At the r2SCAN+rVV10 level, a Si dangling bond (backed by three Si, a centre of the Pb family) near the interface of SiO2 on Si(001), model 2 (1.2 Å into the Si from interface 2, total charge 0, reaction: Si-H + HF → Si-F + H2) (remark: one path at one site in one model; the products have a lower arrangement; not checked against measurements) shows a FS energy vs. lone neutral passivated center and HF(g) of -0.53 eV.
At the r2SCAN+rVV10 level, near-interface trivalent silicon (two Si back bonds, one O back bond), HfO2/SiO2 bilayer on Si(001) (0.5 Å into the Si from interface 4, the lower (001) face of Si against SiO2, total charge 0, reaction: among the atoms of Si-H + HF, a step that breaks Si-H, O-H and Hf-F and forms Si-F, Hf-H and H-H) (remark: one path at one site in one model; not checked against measurements) shows a FS energy vs. lone neutral passivated center and HF(g) of -1.70 eV and a reaction energy from isolated reactants to isolated products of -1.40 eV.
According to r²SCAN, an unsaturated bond on a Si atom bonded to three O atoms, close to the interface of SiO2 on Si0.75Ge0.25(001) strained to match Si (3.6 Å into the amorphous SiO2 from interface 2, total charge 0, reaction: Si-H + HF → Si-F + H2) (remark: one path at one site in one model; the products have a lower arrangement; not checked against measurements) has a FS energy vs. lone neutral passivated center and HF(g) of -1.41 eV.
At the HISS level, an As dangling bond (backed by one Al, one Ga and one In) near the interface of Al2O3 on As-terminated In0.5Ga0.5As(001) (1.0 Å into the In0.5Ga0.5As from interface 2, the lower As-terminated (001) face of In0.5Ga0.5As against Al2O3, total charge 0, reaction: As-H + HF → As-F + H2) (remark: one path at one site in one model; an end point may not be fully relaxed; not checked against measurements) shows a FS energy vs. lone neutral passivated center and HF(g) of 1.04 eV and a reaction energy from isolated reactants to isolated products of 0.54 eV.
At the HISS level, a Si dangling bond (backed by two Ge and one O) near the interface of HfO2/SiO2 on Si0.75Ge0.25(001) strained to Si (0.4 Å into the Si0.75Ge0.25 from interface 4, the lower (001) face of Si0.75Ge0.25 against SiO2, total charge 0, reaction: Si-H + HF → Si-F + H2) (remark: one path at one site in one model; an end point may not be fully relaxed; the products have a lower arrangement; not checked against measurements) shows a FS energy vs. lone neutral passivated center and HF(g) of -1.38 eV.